{"compound": "zero-bias (short-circuit) capacitor with Ir(110) contacts on both faces of a P42/nmc Hf0.5Zr0.5O2(100) layer", "system": "8 cation planes thick, ordered alloy, clamped to the polar phase's lattice, pseudocubic indices, fourfold axis in the plane along the polar phase's long axis, fcc Ir strained to fit the film, abrupt single-domain model, at the wider of its two interfaces", "method": "r2SCAN+rVV10", "remark": "not checked against measurements; the film reconstructed here", "interfacial Hf–Ir contact density (Hf in the film, Ir in the electrode) [per nm²]": 7.6, "smallest interatomic separation between film-side Hf and electrode-side Ir [Å]": 2.86, "average Hf–Ir contact length (Hf in the film, Ir in the electrode) [Å]": 3.19}